- gas-phase reaction Zr(vinyl)(OMe)3 → ZrH(OMe)3 + C2H2: ωB97M(2)//PBE0-D3(BJ) (remark: not checked against measurements) reaction enthalpy at 298 K 171.8 kJ/mol
- ligand-exchange pathway from SiCl₄ + SiH₄ to SiHCl₃ + SiH₃Cl in the gas phase: r2SCAN-D4//ωB97X-D3(BJ) (remark: not checked against measurements) reaction enthalpy at 298 K 2.0 kJ/mol
- gas-phase reaction Se(OiPr)2 → SeH(OiPr) + Me2CO: CCSD(T)//PBE0-D3(BJ) (remark: not checked against measurements) reaction enthalpy at 298 K 7.0 kJ/mol
- gas-phase proton-transfer reaction Ga(C₂H₅)₃ + N₂H₄ → Ga(NH₂NH)(C₂H₅)₂ + C₂H₆: CCSD(T)//ωB97X-D3(BJ) reaction enthalpy at 298 K -71.1 kJ/mol
- gas-phase reaction MoCl5 + SiF(OH)(OSiH3)2 → Mo(OSiF(OSiH3)2)Cl4 + HCl, second reactant: a molecular model of a silanol beside a fluoride; surface modeled: silica: r2SCAN-D4//ωB97X-D3(BJ) (remark: not checked against measurements) reaction enthalpy at 298 K -30.4 kJ/mol
- gas-phase reaction GaH2(NiPr2) → GaH + HNiPr2: ωB97M-V//PBE0-D3(BJ) (remark: not checked against measurements) reaction enthalpy at 298 K 100.7 kJ/mol, Gibbs energy of reaction at 298 K and 1 bar 54 kJ/mol, Gibbs energy of reaction at 500 K and 1 bar 23 kJ/mol, Gibbs energy of reaction at 700 K and 1 bar -8 kJ/mol
- gas-phase reaction BH3 + H2S → BH2(SH) + H2: ωB97M(2)//PBE0-D3(BJ) (remark: not checked against measurements) reaction enthalpy at 298 K -88.1 kJ/mol
- the gas-phase protolysis MoO2Cl2 + N2H4 → MoO2(NH2NH)Cl + HCl: r2SCAN-D4//ωB97X-D3(BJ) (remark: the same calculation in ωB97M-V missed its lab check on transition metals' reaction enthalpies) reaction enthalpy at 298 K 14.0 kJ/mol
- gas-phase reaction CHCCHCCCHCHO → CHCCHCCCHCO + H: ωB97M(2)//PBE0-D3(BJ) (remark: not checked against measurements) reaction enthalpy at 298 K 303.4 kJ/mol
- gas-phase reaction Al(N(CH3)2)2(Me-amd) → Al(N(CH3)2)(Me-amd) + N(CH3)2, Me-amd: N,N'-dimethylacetamidinate: optB88-vdW//PBE0-D3(BJ) (remark: not checked against measurements) reaction enthalpy at 298 K 369.6 kJ/mol
- insertion channel of the gas-phase SiF₂ + WF₆ reaction leading to W(SiF₃)F₅: r2SCAN-D4//ωB97X-D3(BJ) (remark: the same calculation in ωB97M-V missed its lab check on transition metals' reaction enthalpies) reaction enthalpy at 298 K -111.4 kJ/mol
- gas-phase reaction Pb(OtBu)4 → Pb(OH)(OtBu)3 + Me2C=CH2: ωB97M-V//PBE0-D3(BJ) (remark: not checked against measurements) reaction enthalpy at 298 K 74.7 kJ/mol, Gibbs energy of reaction at 298 K and 1 bar 11 kJ/mol, Gibbs energy of reaction at 500 K and 1 bar -35 kJ/mol, Gibbs energy of reaction at 700 K and 1 bar -81 kJ/mol
- gas-phase reaction SnCl3(NHtBu) → SnCl3(NH2) + Me2C=CH2: ωB97M-V//PBE0-D3(BJ) (remark: not checked against measurements) reaction enthalpy at 298 K 72.2 kJ/mol, Gibbs energy of reaction at 298 K and 1 bar 14 kJ/mol, Gibbs energy of reaction at 500 K and 1 bar -27 kJ/mol, Gibbs energy of reaction at 700 K and 1 bar -67 kJ/mol
- gas-phase reaction PH2Ph → PH + C6H6: PBE0-D3(BJ) (remark: not checked against measurements; a structure keeps a stray imaginary mode) reaction enthalpy at 298 K 195.6 kJ/mol, reaction entropy at 298 K and 1 bar 119 J/(mol K)
- gas-phase reaction CH3N(CH3)CH2CHNCH3 → HN(CH3)2 + CH3NCCH2: ωB97M-V//PBE0-D3(BJ) (remark: not checked against measurements) reaction enthalpy at 298 K 94.8 kJ/mol
- the gas-phase reaction WF6 + SiH4 → WHF5 + SiH3F: r2SCAN-D4//PBE0-D3(BJ) (remark: not checked against measurements) reaction enthalpy at 298 K 57.3 kJ/mol